DFT results

compound  symmetry  theory  result
AlAu3Ti  Pm-3m, #221  r²SCAN  distance between the nearest gold and aluminum atoms 2.69 angstrom; distance between the nearest titanium and gold atoms 2.81 angstrom; distance between nearest gold atoms 2.93 angstrom
Bi2RhMg8  C2/m, #12  r²SCAN  distance between the nearest magnesium and rhodium atoms 2.63 angstrom; distance between the nearest magnesium and bismuth atoms 2.98 angstrom
RhPt2Si  Fmmm, #69  r²SCAN  distance between the nearest rhodium and silicon atoms 2.37 angstrom; distance between the nearest platinum and silicon atoms 2.42 angstrom
C18H10Cr2O6  P21/c  r2SCAN+rVV10  distance between the nearest hydrogen and carbon atoms 1.08 angstrom; distance between the nearest carbon and oxygen atoms 1.16 angstrom; distance between nearest carbon atoms 1.40 angstrom; distance between the nearest chromium and carbon atoms 1.82 angstrom